MACE-MPA-0 (machine-learned potential) run on Ba2MnO6Te [Fm-3m], biaxial ε_∥ = -0.75%, (001) plane (remark: not the ground state) finished: strain energy = 0.929 meV/atom, half-trace of the in-plane stress tensor (compression negative) = -1.393 GPa
r²SCAN run on RhV [Cmmm] finished: lattice constant a = 5.730 Å, unit cell dimension b = 6.692 Å, unit cell dimension c = 2.792 Å, mass density = 9.546 g/cm3, ⟨d_NN⟩ = 2.480 Å
r²SCAN run on Au2Ta [P6/mmm] finished: mass density = 18.57 g/cm3, ⟨d_NN⟩ = 2.705 Å, lattice constant a = 4.644 Å, unit cell dimension c = 2.753 Å, avg. NN distance at the Ta site (14 neighbors) = 2.976 Å
GGA-PBEsol run on wolframite-type NiMoO4 [P2/c] (remark: not the ground state) finished: total magnetic moment per atom = 0.33 μB per atom
DFT-LDA run on AlAsC2Hf4 [P-6m2], at the lattice parameters of Hf4SnC2As finished: density of electronic states g(E) within roughly 0.2 eV on either side of the Fermi level = 0.432 states/eV per atom
HSE run on ScTaO4 [C2/c] finished: theoretical direct band gap = 5.601 eV
TASK run on AuK5O2Te [P4/mmm] finished: theoretical band gap = 3.04 eV
r2SCAN0 run on Al2NP [Pmn21], +3% biaxial strain parallel to (001), zero out-of-plane strain finished: theoretical band gap = 1.87 eV